Calculated properties

[EV93] monoclinic ordered Sc₀.₆₂₅Al₀.₃₇₅N in P2/m, Hg_Al (site 1 of 2), substituted fraction x = 1/6 (remark: doubtful: the moment doesn't fit the electron count, so bands are partly filled on this k-mesh): total spin moment per cell = 0.873 μ_B, highest spin magnetic moment among all atomic sites = 0.134 μ_B
[r²SCAN] stannite-type Cu₂HgSiTe₄, Mn_Si, substituted fraction x = 1/4 (remark: doubtful: the moment doesn't fit the electron count, so bands are partly filled on this k-mesh): total spin moment per cell = 3.223 μ_B, highest spin magnetic moment among all atomic sites = 4.178 μ_B
[N12] L12-ordered CoPt₃, Zr_Co, substituted fraction x = 1/8 (remark: doubtful): total spin moment per cell = 19.16 μ_B
[LDA] tetragonal Ga₃BP₄ in P4̄m2, Sn_Ga (site 2 of 2), substituted fraction x = 1/12 (remark: doubtful): total spin moment per cell = 0.123 μ_B, highest spin magnetic moment among all atomic sites = 0.026 μ_B
[HSE06] monoclinic potassium vanadium sulfide KV₅S₈ in C2/m, v_V⁰ (site 3 of 3), 28-atom supercell: total spin moment per cell = 15 μ_B, highest spin magnetic moment among all atomic sites = 1.857 μ_B
[rVV10] AsS2 in P21, Fe substituting for S (site 4 of 8), 1 in 16: total spin moment per cell = 2 μ_B, highest spin magnetic moment among all atomic sites = 1.936 μ_B
[r²SCAN] RbScF2Cl2 in P4/mmm, neutral Rb vacancy, 24-atom cell: total spin moment per cell = 1 μ_B, highest spin magnetic moment among all atomic sites = 0.110 μ_B
[r²SCAN] orthorhombic strontium hafnium cobalt oxide Sr₄HfCoO₈ in Cmmm, V_O⁰ (next to 1 Co), 28-atom supercell: total spin moment per cell = 6 μ_B, highest spin magnetic moment among all atomic sites = 3.006 μ_B
[r2SCAN+D3(BJ)] monoclinic potassium dititanate in C2/m, N_O (next to 1 Ti), substituted fraction x = 1/20: total spin moment per cell = 1 μ_B, highest spin magnetic moment among all atomic sites = 0.639 μ_B
[r²SCAN] L12 Pd3Sn in Pm-3m, Au substituting for Sn, 12.5% Au (remark: doubtful): total spin moment per cell = 0.254 μ_B, highest spin magnetic moment among all atomic sites = 0.011 μ_B
[PBEsol] Ga4Al3As6Sb in R3m, Ge substituting for Ga (site 1 of 4), 1 in 12 (remark: doubtful: it relaxed to a cell whose proportions differ from the given one's by over 8%): total spin moment per cell = 0.373 μ_B, highest spin magnetic moment among all atomic sites = 0.051 μ_B
[r²SCAN] monoclinic CoP₂O₇ in C2, V_O⁰ (site 1 of 4), 30-atom supercell (remark: doubtful): total spin moment per cell = 13 μ_B
[LDA] monoclinic tungsten aluminum oxide WAlO₄ in C2/m, B_O (site 2 of 3), substituted fraction x = 1/24: total spin moment per cell = 1 μ_B, highest spin magnetic moment among all atomic sites = 0.618 μ_B
[SCAN+rVV10] chalcopyrite copper indium telluride, Ti_Cu, substituted fraction x = 1/8 (remark: doubtful: the moment doesn't fit the electron count, so bands are partly filled on this k-mesh): total spin moment per cell = 2.231 μ_B, highest spin magnetic moment among all atomic sites = 1.495 μ_B
[r²SCAN] InAlS3, P substituting for S (site 1 of 3) in a sheet, 1 in 24: total spin moment per cell = 1 μ_B, highest spin magnetic moment among all atomic sites = 0.489 μ_B
[TASK] triclinic CdZn₅S₂Se₄ in P1, As_Se (site 2 of 4), substituted fraction x = 1/8 (remark: doubtful: the moment doesn't fit the electron count, so bands are partly filled on this k-mesh): total spin moment per cell = 0.556 μ_B, highest spin magnetic moment among all atomic sites = 0.122 μ_B
[optPBE-vdW] orthorhombic gallium aluminum nitride GaAl₆N₇ in Imm2, C_N (site 1 of 4), dopant: C, 7.14%: total spin moment per cell = 0.997 μ_B, highest spin magnetic moment among all atomic sites = 0.303 μ_B
[LDA] double perovskite Ba₂YSbO₆, Sn_Sb, substituted fraction x = 1/4 (remark: doubtful): total spin moment per cell = 0.122 μ_B, highest spin magnetic moment among all atomic sites = 0.010 μ_B
[HSE06] trigonal uranium vanadium oxide UV₂O₆ in P3̄1m, In_V, substituted fraction x = 1/6: total spin moment per cell = 10 μ_B, highest spin magnetic moment among all atomic sites = 1.333 μ_B
[LDA] Si7Ge2Sn5 in Cm, neutral Si vacancy (site 1 of 7), 42-atom cell (remark: doubtful): total spin moment per cell = 0.259 μ_B, highest spin magnetic moment among all atomic sites = 0.049 μ_B
[BEEF-vdW] Sc3In2AlN6 in Pmm2, neutral In vacancy (site 1 of 2), 48-atom cell (remark: doubtful: the moment doesn't fit the electron count, so bands are partly filled on this k-mesh): total spin moment per cell = 1.167 μ_B, highest spin magnetic moment among all atomic sites = 0.083 μ_B
[r2SCAN+SOC] rhombohedral YbAl₃B₄O₁₂ in R32, V_B⁰ (site 2 of 2), 40-atom supercell (remark: 4f levels left out; 4f moments left out): total spin moment per cell = 3 μ_B, highest spin magnetic moment among all atomic sites = 0.802 μ_B, maximum absolute local orbital moment = 0.003 μ_B
[r²SCAN] AgBiF4 in I41md, Sn substituting for Bi, 1 in 4: total spin moment per cell = 1 μ_B, highest spin magnetic moment among all atomic sites = 0.205 μ_B
[AM05] trigonal barium hafnium manganese oxide Ba₃Hf₂MnO₉ in P3̄m1, Cuᵢ⁰, 30-atom supercell (remark: doubtful: the moment doesn't fit the electron count, so bands are partly filled on this k-mesh): total spin moment per cell = 6.85 μ_B, highest spin magnetic moment among all atomic sites = 3.373 μ_B
[PBEsol] orthorhombic barium zirconium titanium oxide Ba₃ZrTi₂O₉ in Amm2, Zrᵢ⁰, 30-atom supercell (remark: doubtful: the moment doesn't fit the electron count, so bands are partly filled on this k-mesh): total spin moment per cell = 1.381 μ_B, highest spin magnetic moment among all atomic sites = 0.200 μ_B
[r2SCAN+rVV10] orthorhombic MnBiS₂Cl in Pnma, V_Cl⁰, 40-atom supercell (remark: not the ground state; doubtful: the moment doesn't fit the electron count, so bands are partly filled on this k-mesh): total spin moment per cell = 39.45 μ_B, highest spin magnetic moment among all atomic sites = 4.527 μ_B
[HSE06] K₃ReH₆ in Fm-3m, cubic, Rb atom occupying a K lattice site (6-fold site), 1 of 12 replaced: total spin moment per cell = 8 μ_B, highest spin magnetic moment among all atomic sites = 0.717 μ_B
[r²SCAN] rhombohedral lanthanum lead titanium oxide La₂PbTiO₆ in R3, Cu_Pb, substituted fraction x = 1/4: total spin moment per cell = 1 μ_B, highest spin magnetic moment among all atomic sites = 0.483 μ_B
[r²SCAN] tetragonal Ba-La-Rh compound Ba₂LaRh in P4/nmm, Y_Ba (13-fold site), substituted fraction x = 1/16 (remark: doubtful): total spin moment per cell = 0.096 μ_B, highest spin magnetic moment among all atomic sites = 0.088 μ_B
[PBEsol] VPt9Pd2 in P4/mmm, Fe substituting for V, 1 in 4 (remark: doubtful): total spin moment per cell = 4.663 μ_B
[r²SCAN] trigonal titanium manganese telluride TiMnTe₄ in P3̄m1, Sn_Ti, substituted fraction x = 1/4 (remark: doubtful): total spin moment per cell = 11.99 μ_B
[r²SCAN] 2H-barium nickelate in P6₃/mmc, Mo_Ni, dopant: Mo, 25%: total spin moment per cell = 2 μ_B, highest spin magnetic moment among all atomic sites = 1.527 μ_B